Simulation summary

diamond-cubic Ge, substitutional nitrogen impurity adjacent to a substitutional carbon impurity (NGe–CGe), at the measured lattice, charge 0, spin 1/2, about C3v symmetry, nucleus: Ge with 4 Ge at 2.44 to 2.50 Å, 3.88 Å from the atom with the most spin, mean of 6 alike | r2SCAN on HSE06 geometries (remark: the isotropic part lacks core polarization) | isotropic ⁷³Ge hyperfine constant -3.95 MHz | ⁷³Ge anisotropic hf coupling A_aniso (A∥ = A_iso + 2A_aniso) -0.50 MHz